Simulation summary

Task: estimate the optB88-vdW//r2SCAN+rVV10 result for the reaction Ge-H* + BCl3 → Ge-Cl* + BHCl2 on Si0.5Ge0.5(100)-(2×1), with one H on each dimer atom (1.22 nm² cell) (remark: r2SCAN+rVV10 missed its lab check on barriers; one random arrangement of the alloy).
Answer: activation barrier (from the adsorbed state) 0.37 eV and transition-state energy (relative to the separated reactants) -0.01 eV

Q: What does PBEsol on r2SCAN+rVV10 geometries give for an unsupported (10-10) slab of corundum-type α-Al2O3 (space group R-3c) containing 12 cation layers (indexed on a 4.8 × 4.8 × 13.0 Å cell, with 6 H2O taken up on each face per 62 Å² cell) (remark: not checked against measurements)?
A: The energy relative to the bulk α (corundum, R-3c) phase and free H2O at 0 K is -62.3 meV per cation.

Task: estimate the LAK on r2SCAN geometries result for an O atom (bonded to 2 In and 2 Zn; 3.45 Å from the defect) at an O vacancy (charge 0; the missing O was bonded to 2 In, 1 Ga and 1 Zn; nearest metals Zn at 1.7 Å, Ga at 1.7 Å, In at 2.6 Å, In at 3.0 Å and In at 3.7 Å) in amorphous mixed oxide of indium, gallium and zinc in the atomic proportions 3:2:1 (remark: such values missed their lab check; a learned potential made the glass; the sign means little, as η is near 1).
Answer: quadrupole coupling C_Q of ¹⁷O -1.72 MHz

Q: What does r2SCAN+rVV10 give for the reaction Si-O + H2 → Si-H + H-O of one molecule with one Si-O bond in amorphous SiO2 (at one 1.62 Å bond picked for a low transition state, with the attacked Si bonded to 4 O, and the leaving O to 2 Si at an angle of 132° to the bond, in the product) (remark: a learned potential made the glass)?
A: The distance from the attacked Si to the leaving O is 2.70 Å, the distance from the attacked Si to the molecule's attacking H is 1.46 Å, the distance from the molecule's attacking H to the transferred H is 3.34 Å and the distance from the leaving O to the transferred H is 0.97 Å.

Q: What does DD-r2SCAN give for the Ti_Hf defect in monoclinic HfO2 (in its lowest form at each charge) (remark: the supercell may bias an open shell's anisotropy; not checked against measurements)?
A: The slope of the formation energy with tensile biaxial strain in the (001) plane (charge -1, Fermi level at the valence band top) is 15 meV/% and the slope of the formation energy with tensile strain under uniaxial stress along [100] (charge -1, Fermi level at the valence band top) is -40 meV/%.

Task: estimate the r2SCAN meta-GGA result for a Ga atom (bonded to 4 O; 3.40 Å from the defect) at an O vacancy (charge +2; the missing O was bonded to 1 In, 1 Ga and 1 Zn; nearest metals In at 1.7 Å, Zn at 2.1 Å, Zn at 3.0 Å, Ga at 3.1 Å and Ga at 3.4 Å) in InGaZnO4 (amorphous) (remark: such values missed their lab check; a learned potential made the glass; includes a lasting rearrangement of the glass).
Answer: quadrupole coupling C_Q of ⁷¹Ga -14.0 MHz and field-gradient asymmetry η 0.49

Q: What does DFT (PBEsol) give for Heusler Cu2TiIn (r2SCAN structure)?
A: The mean Fermi velocity is 4.72 ×10⁵ m/s.

Task: estimate the r2SCAN+rVV10 result for a free-standing (110) film of 6 cation layers cut from tetragonal (P42/nmc) ZrO2 (indexed on a 3.6 × 3.6 × 5.2 Å cell, with 1 HCl taken up on each face per 26 Å² cell) (remark: not checked against measurements; the film left that phase as it relaxed, and what it became depends on the search).
Answer: spacing between cation layers 1 and 2 (counted from the surface, mean of both faces) 2.662 Å, spacing between cation layers 2 and 3 (counted from the surface, mean of both faces) 2.657 Å and spacing between cation layers 3 and 4 (counted from the surface, mean of both faces) 2.658 Å

Task: estimate the r2SCAN+rVV10 result for SiH2Cl2 adsorbed on a freestanding MoS2 monolayer with one S vacancy per 16 top-layer S sites (coverage 0.72 per nm², intact).
Answer: net Bader charge on the adsorbate -0.01 e and vacuum level shift on adsorption -0.17 eV

Task: estimate the transition-state theory on rev-vdW-DF2//r2SCAN+rVV10 result for the reaction Ta(NtBu)(NMe2)3 → Ta(NtBu)(NMe2)2* + NMe2* (Ta(NtBu)(NMe2)3 = (tert-butylimido)tris(dimethylamido)tantalum) at a full inhibitor layer of (dimethylamino)trimethylsilane (bound by SiMe3(NMe2) → SiC5H14N* + ½ H2; 1.9 per nm²), less one molecule per cell, on Ru (0001), bare (1.57 nm² cell, gas at 10 Pa) (remark: not checked against measurements; an unconfirmed saddle; the product can fall back, so it assumes a further step that takes 1 s; with estimated vibrations).
Answer: log10 of the net rate per site in s⁻¹, ignoring competing reactions (150 °C) -1.4, log10 of the net rate per site in s⁻¹, ignoring competing reactions (250 °C) -2.8 and log10 of the net rate per site in s⁻¹, ignoring competing reactions (350 °C) -5.4

Task: estimate the r2SCAN meta-GGA result for an In atom (neighbours O at 2.13, 2.16, 2.27 and 2.28 Å; H at 1.79 Å; nearest metal Zn at 3.11 Å; 1.79 Å from the defect) at an O vacancy holding one H (charge +1; as H on metal; the missing O was bonded to 2 In and 1 Zn; nearest metals In at 2.0 Å, Zn at 2.1 Å, In at 2.2 Å, In at 3.1 Å and Zn at 3.7 Å) in a-In-Zn-O (cation ratio In:Zn = 1:1) (remark: such values missed their lab check, which had only other elements; a learned potential made the glass).
Answer: quadrupole coupling C_Q of ¹¹⁵In -193 MHz and field-gradient asymmetry η 0.75

Q: What does PBEsol on HSE06 geometries give for a nearest-neighbor Vac_Ga–F_i pair in GaN (charge +1, spin 3/2, about C3v symmetry, nucleus: Ga with 4 N at 1.93 to 1.94 Å, 1.93 Å from the atom with the most spin, mean of 3 alike) (remark: a state with opposed spins is lower; the ground state is unsure; the isotropic part lacks core polarization)?
A: The isotropic ⁶⁹Ga hyperfine coupling a is -30.4 MHz and the axial ⁶⁹Ga hyperfine coupling b (A∥ = a + 2b) is 1.32 MHz.

Q: What does RPBE//rev-vdW-DF2 give for the reaction AlH2(N(CH3)2)* → AlH(N(CH3)2)* + H* on Al/Sc-terminated Al3Sc(111)?
A: The activation barrier from the adsorbed reactant is 0.28 eV and the energy of the transition state relative to the gas-phase reactant is -0.82 eV.

Task: estimate the ωB97X-D3(BJ) result for gaseous SnMe2(OMe)⁺ (singlet, cation of: methoxodimethyltin).
Answer: Sn-C distance (center to ligand) 2.087 Å, Sn-O distance 1.898 Å, C-Sn-C angle 137 degrees, smallest C-Sn-O angle 109 degrees and largest C-Sn-O angle 115 degrees

Q: What does r2SCAN+rVV10 give for acetic acid adsorbed on fluorinated bixbyite In2O3(111), with 3.4 bridging F per nm² (coverage 0.56 per nm², intact) (remark: not checked against measurements)?
A: The adsorption energy (negative if bound) is -1.59 eV.

Q: What does r2SCAN + Boltzmann transport with a constant mean free path give for NiCuSb2 in P-3m1, trigonal (r2SCAN structure) (remark: this method missed its lab check; the mean Hall coefficient's sign depends on the scattering that is assumed)?
A: The ordinary weak-field Hall coefficient at 295 K (negative if electron-like) (field along a) is 1.11 ×10⁻¹⁰ m³/C, the ordinary weak-field Hall coefficient at 295 K (negative if electron-like) (field along c) is 1.35 ×10⁻¹⁰ m³/C and the ordinary weak-field Hall coefficient at 295 K (negative if electron-like) (averaged over directions) is 1.19 ×10⁻¹⁰ m³/C.

Q: What does DFT (PBEsol) give for Si3N4 in P6_3/m, hexagonal (β-Si3N4-type structure, in compression along [0001], other stresses relaxed) (remark: not checked against measurements; in r2SCAN an instability sets in before the peak)?
A: The ideal compressive strength (first peak of the true stress) is 221.2 GPa and the engineering compressive strain at the peak stress is 24 %.

Q: What does r2SCAN meta-GGA give for a terminal O with a dangling bond, attached to one Si, near the interface of SiO2 on Si(001) in model 4 (7.4 Å into the amorphous SiO2 from interface 1) (remark: one site in one model; shallow levels aren't counted)?
A: The stable charge across the gap of Si is -1 e.

Q: What does LAK on r2SCAN geometries give for a Ga atom (bonded to 6 O; to 4 O without the defect; 3.89 Å from the defect) at an O vacancy (charge +2; the missing O was bonded to 1 In, 1 Ga and 1 Zn; nearest metals In at 2.2 Å, Ga at 2.5 Å, Zn at 2.7 Å, Zn at 3.0 Å and Ga at 3.8 Å) in amorphous mixed oxide of indium, gallium and zinc in the atomic proportions 1:3:2 (remark: such values missed their lab check; a learned potential made the glass; includes a lasting rearrangement of the glass)?
A: The quadrupole coupling C_Q of ⁷¹Ga is 14.9 MHz.

Q: What does PBEsol ΔSCF on r2SCAN+rVV10 geometries give for a surface Al atom (bonded to 6 Ni and 4 Al, and to F of the adsorbate; 0.1 Å above the adsorbate-free surface's top heavy atom; one of 2 alike) beside reacted F2 (split into 2 × F (on Al)) on clean (110) surface of NiAl (coverage 1.08 per nm²) (remark: its lab check passed, but had no case like this; its calibration, in a metal, may not carry over; other products may be lower)?
A: The core-level Al 2p3/2 binding energy (from the Fermi level, calibrated to one measured line) is 72.95 eV.

Task: estimate the r2SCAN+rVV10 result for zinc and titanium co-doped GaN, hexagonal BN-like polymorph with planarity enforced, 25% and 25% of cation sites respectively (stress-free, one quasi-random Ga24Zn12Ti12N48 cell).
Answer: effective coordination number of N 4.0 and mean bond length of N 1.985 Å

Q: What does scalar-relativistic CCSD(T) give for an isolated system of two neutral lithium atoms (lowest electronic state found, head-on collision, by centre-of-mass energy) (remark: not checked against measurements; less sure, as one determinant describes the pair poorly)?
A: The distance of closest approach (at 3 eV) is 1.247 Å and the distance of closest approach (at 10 eV) is 0.842 Å.

Q: What does DFT (PBEsol) give for the band of the twist of SiH2 bonded to two Si (2 modes per cell) at the reacting site before the step H* + H* → H2(g) (with both atoms from the first of two neighbouring top atoms that aren't dimerised (SiH-H and SiH-H); each site atom also has an outer H) on H-covered Si(001)-2×1 (2.4 nm² cell) (remark: not checked against measurements; rough, from few k-points)?
A: The infrared intensity (per cell, summed over both in-plane directions) is 15 km/mol.

Task: estimate the r2SCAN+rVV10 result for the 180° wall between polar domains on the (21-30) plane of wurtzite Zn0.917Mg0.083O (an IDB* with a kink every 2½ cells, whose step moves those kinks, one random arrangement of 216 sites).
Answer: mean bond length of Zn (inside a domain) 1.968 Å, mean bond length of Mg (inside a domain) 1.958 Å, mean bond length of Zn (at the wall) 1.967 Å and mean bond length of Mg (at the wall) 1.957 Å